Calculated properties

Q: What does r²SCAN+rVV10 give for the reaction Hf* + SnCl4(g) → [1 Sn in Hf's place]* + HfCl4(g) at a top Hf atom (originally bonded to 6 O) on clean (-111)-oriented slab of monoclinic HfO2 (1.31 nm^2 surface supercell) (remark: not checked against measurements)?
A: The reaction energy of the conversion is 1.75 eV.

Task: estimate the PBEsol ΔSCF on r²SCAN+rVV10 geometries result for a surface Zr atom (bonded to 6 O, and to O of the adsorbate; 1.0 Å below the adsorbate-free surface's top heavy atom; one of 2 alike) beside intact adsorbed hexafluoroacetylacetone (enol) on clean monoclinic ZrO2(-111) slab (coverage = 0.75/nm2) (remark: its lab check passed, but had no case like this; at best metastable, as a reacted form is lower; less sure for a transition metal in a compound).
Answer: Zr 3d5/2 chemical shift referenced to the substrate's own Zr 3d5/2 line 0.11 eV

Task: estimate the RPBE//rev-vdW-DF2 result for NH2NH(ads) on W(110) (remark: the same calculation in rev-vdW-DF2 missed its lab check).
Answer: E_form using NH3 gas and H2 gas as references 0.39 eV

Q: What does optB88-vdW//rev-vdW-DF2 give for AlH(CH3)2 on Al/Sc-terminated Al3Sc(111) (remark: the same calculation in rev-vdW-DF2 missed its lab check; some starts fell apart, so it may be short-lived)?
A: The adsorption energy (negative values indicate binding) is -1.59 eV and the formation energy relative to Al(s), CH4(g) and H2(g) is 0.02 eV.

Task: estimate the PBEsol ΔSCF on r²SCAN+rVV10 geometries result for a C atom (in C6H18HfN3; bonded to 3 H and N; C-N 1.47 Å; one of 5 alike) of the adsorbed product of the step Hf(NMe2)4 → Hf(NMe2)3* + NMe2* on clean Mo(110) (coverage = 0.89/nm2) (remark: not checked against measurements; the product may have lower forms).
Answer: ΔBE(C 1s) vs. C bonded to 3 H and N in Hf(NMe2)4(g) after adding Φ of the adsorbate-free surface -0.70 eV

Task: estimate the binary-encounter-Bethe (BEB) theory on Hartree-Fock orbitals with an ωB97M-V threshold result for gaseous IrCp(thf) (name: (cyclopentadienyl)(tetrahydrofuran)iridium) (remark: not checked against measurements; Hartree-Fock's electronic state may differ from DFT's; a ground state's spin is unsure).
Answer: Maxwellian electron-impact ionization rate coefficient at T_e = 2 eV 3.5e-15 m³/s, Maxwellian electron-impact ionization rate coefficient at T_e = 3 eV 1.5e-14 m³/s, Maxwellian electron-impact ionization rate coefficient at T_e = 5 eV 6.1e-14 m³/s and Maxwellian electron-impact ionization rate coefficient at T_e = 10 eV 2.4e-13 m³/s

Task: estimate the r²SCAN+rVV10 result for dichlorobis(cyclopentadienyl)hafnium adsorbed on methylated amorphous SiO2 (a model of SiOCH), with 2.8 Si-CH3 and 1.4 OH per nm² (1.45 nm² cell) (remark: one patch of a glass that a learned potential made; the slab may have a lower form).
Answer: change in the surface-normal dipole moment per cell on adsorption, positive if its positive end is on the vacuum side -0.15 e Å, adsorption-energy ZPE correction 0.03 eV and entropy of adsorption in the harmonic approximation at 250 °C and 1 bar -200 J/(mol K)

Q: What does r²SCAN+rVV10 give for H2O on hydroxylated wurtzite ZnO(0001) (5.6 bridging OH/nm²) (undissociated, 0.92 molecules/nm²) (remark: the slab has an unscreened polarization field; a bond of the surface opens)?
A: The adsorbate net charge from Bader analysis is 0.00 e and the adsorbate-induced shift of the vacuum level is 0.95 eV.